Computed values

DFT-r2SCAN gives a Ga atom (neighbours O at 1.82, 1.83, 1.89 and 1.90 Å; nearest metal Ga at 2.81 Å) in InGaZnO4 (amorphous, quench rate = 270 K/ps) (pristine, quenched model 6) (remark: not checked against measurements; a learned potential made the glass) an initial-state contribution to the Ga 1s binding energy shift from the average over Ga atoms in the defect-free film of -0.04 eV.